Computed values

## HCl-dosed clean amorphous HfO$_2$, 5.0 HCl/nm², recoil ejection of HfCl3 from the surface, outward normal recoil on the HfCl$_3$ moiety as a whole, bridging ligands shared with neighbours included, surface coordination 3 Hf-O/2 Cl-Hf, Hf 2.27 Å down from the highest atom, 1.19 nm² surface cell, 0 K
r²SCAN+rVV10 on r²SCAN geometries results
remark: not checked against measurements; a learned potential made the glass
energy to remove a neutral HfCl$_3$ fragment to infinity without any relaxation: 13.58 eV